Simulation summary

According to DFT (r2SCAN), Au4In4LaSc2Y (C2/m) has an average In-site bond length (3 nearest neighbors) of 2.710 Å.
According to DFT (r2SCAN), AsB2In2N2Sb (Cm) has an average In-site bond length (3 nearest neighbors) of 2.201 Å.